DFT results

| Compound | Space group | System | Method | Result |
|---|---|---|---|---|
| barium zirconium titanium oxide Ba8ZrTi7O24 | I4mm | (1 0 0)-oriented surface, outermost layer ZrTi7O16, subsurface Ba8O8, from the bulk band edges | DFT-HSE06 | CBM depth below vacuum 3.90 eV |
| HTT La2CuO4(1 0 3) slab | - | outermost layer half a plane of O, subsurface O and La | DFT-r2SCAN | sphere-integrated magnetic moment of the topmost copper atoms 0.42 μ_B |
| Cs3Sb2(NO3)3F6 | C2/c | (100) surface, ending in O over O and CsNF | DFT-r2SCAN | direction-averaged surface stress (tensile positive) 0.0 N/m |
| δ-GeS2 | I41/acd | (110) surface, ending in half a plane of S over GeS, from the bulk band edges | r2SCAN+rVV10 | ionization potential 6.72 eV |